Task: estimate the DD-PBE0 on HSE06 geometries result for the (V$_{\mathrm{O}}$ + Zr$_{\mathrm{La}}$) complex in hexagonal La$_2$O$_3$ (charge -2, spin 3/2, on the O site with 4 La at a mean 2.39 Å, about C3v symmetry, nucleus: Zr with 3 O at 2.06 Å, part of the defect, 3.42 Å from the atom with the most spin).
Answer: net spin within the atom's Voronoi cell 0.331 electrons

Q: What does HSE give for La on Hf's site next to Nb on Hf's site in monoclinic HfO2 in P21/c (charge +1, spin 1/2, about C1 symmetry, nucleus: Hf with 7 O at 2.00 to 2.42 Å, 2.2 Å from the atom with the most spin)?
A: The net spin within the atom's Voronoi cell is -0.014 electrons, the N$_s$↑ − N$_s$↓ in the atom's PAW sphere is -0.001 electrons and the d-projected spin magnetization within the atom's PAW sphere is -0.014 electrons.

Q: What does HSE give for Se on Si's site next to interstitial Cl in diamond cubic Si in Fd-3m (charge 0, spin 1/2, about Cs symmetry, nucleus: Si with 1 Cl at 2.06 Å and 3 Si at 2.32 to 2.33 Å, 4.76 Å from the atom with the most spin) (remark: probably depends on the cell's size; sensitive to the k-mesh)?
A: The net spin within the atom's Voronoi cell is 0.016 electrons, the N$_s$↑ − N$_s$↓ in the atom's PAW sphere is 0.002 electrons, the site-projected net spin of p character (PAW sphere) is 0.001 electrons and the d-projected spin magnetization within the atom's PAW sphere is 0.001 electrons.

Task: estimate the PBEsol on HSE06 geometries result for Mn on Hf's site in HfZrO4 in Pc (polar orthorhombic phase, Hf and Zr in alternate (001) planes, charge +1, spin 2, about C1 symmetry, nucleus: Mn with 6 O at 1.87 to 1.99 Å, part of the defect and with the most spin) (remark: a state with opposed spins is lower; the ground state is unsure).
Answer: net spin within the atom's Voronoi cell 2.723 electrons

Q: What does HSE give for a Ni$_{\mathrm{Sn}}$ center in rutile O$_2$Sn (charge +1, spin 1/2, about C2v symmetry, nucleus: Ni with 6 O at 1.85 to 1.93 Å, part of the defect, 1.93 Å from the atom with the most spin)?
A: The net spin within the atom's Voronoi cell is -0.024 electrons, the N$_s$↑ − N$_s$↓ in the atom's PAW sphere is -0.002 electrons, the site-projected net spin of p character (PAW sphere) is -0.005 electrons and the d-projected spin magnetization within the atom's PAW sphere is -0.018 electrons.

Task: estimate the r²SCAN on HSE06 geometries result for the (S$_{\mathrm{C}}$ + N$_{\mathrm{C}}$) complex in 4H-CSi in P6$_3$mc (4H polytype, charge 0, spin 1/2, on the hexagonal site of C and the quasi-cubic site of C, about Cs symmetry, nucleus: C with 4 Si at 1.88 to 1.89 Å, 3.56 Å from the atom with the most spin, mean of 2 alike) (remark: probably depends on the cell's size).
Answer: net spin within the atom's Voronoi cell 0.006 electrons

Q: What does HSE give for the (V$_{\mathrm{P}}$ + Cd$_{\mathrm{Ga}}$) complex in GaP (charge +1, spin 1/2, about Cs symmetry, nucleus: Cd with 3 P at 2.49 Å, part of the defect, 3.96 Å from the atom with the most spin) (remark: this charge is never the stable one)?
A: The net spin within the atom's Voronoi cell is 0.132 electrons, the N$_s$↑ − N$_s$↓ in the atom's PAW sphere is 0.004 electrons and the site-projected net spin of p character (PAW sphere) is 0.027 electrons.

Task: estimate the r²SCAN on HSE06 geometries result for the (Sc$_{\mathrm{Ga}}$ + Mn$_{\mathrm{Ga}}$) complex in GaN (charge +1, spin 3/2, about Cs symmetry, nucleus: Mn with 4 N at 1.85 to 1.96 Å, part of the defect and with the most spin).
Answer: net spin within the atom's Voronoi cell 2.851 electrons

Q: What does r²SCAN on HSE06 geometries give for a Co$_{\mathrm{Ge}}$ center in Ge (at the measured lattice, charge -1, spin 1, about C3v symmetry, nucleus: Ge with 4 Ge at 2.44 to 2.45 Å, 6.18 Å from the atom with the most spin, mean of 6 alike) (remark: sensitive to the k-mesh)?
A: The net spin within the atom's Voronoi cell is 0.014 electrons.

Task: estimate the PBEsol on HSE06 geometries result for the (Hf$_{\mathrm{Al}}$ + Hf$_{\mathrm{Al}}$) complex in sapphire (Al$_2$O$_3$) (charge -1, spin 1/2, about Ci symmetry, nucleus: Hf with 6 O at 2.07 to 2.21 Å, part of the defect and with the most spin, mean of 2 alike).
Answer: net spin within the atom's Voronoi cell 0.306 electrons

Q: What does HSE give for the (Mg$_{\mathrm{Zr}}$ + Cl$_{\mathrm{O}}$) complex in baddeleyite (O$_2$Zr) (charge -2, spin 1/2, on the O site with 3 Zr at a mean 2.09 Å, about C1 symmetry, nucleus: Zr with 7 O at 2.03 to 2.28 Å, 3.98 Å from the atom with the most spin)?
A: The net spin within the atom's Voronoi cell is 0.023 electrons, the N$_s$↑ − N$_s$↓ in the atom's PAW sphere is 0.002 electrons and the d-projected spin magnetization within the atom's PAW sphere is 0.018 electrons.

Q: What does HSE give for the (V$_{\mathrm{Zr}}$ + P$_{\mathrm{Si}}$) complex in zircon-type O$_4$SiZr (charge 0, spin 1/2, about C1 symmetry, nucleus: P with 4 O at 1.50 to 1.57 Å, part of the defect, 3.28 Å from the atom with the most spin) (remark: this charge is never the stable one)?
A: The net spin within the atom's Voronoi cell is 0.000 electrons.

Q: What does HSE give for the (V$_{\mathrm{Ga}}$ + B$_{\mathrm{Ga}}$) complex in AsGa (charge -2, spin 1/2, about Cs symmetry, nucleus: Ga with 4 As at 2.44 to 2.50 Å, 2.5 Å from the atom with the most spin, mean of 2 alike)?
A: The net spin within the atom's Voronoi cell is 0.013 electrons, the N$_s$↑ − N$_s$↓ in the atom's PAW sphere is -0.003 electrons, the site-projected net spin of p character (PAW sphere) is 0.002 electrons and the d-projected spin magnetization within the atom's PAW sphere is 0.008 electrons.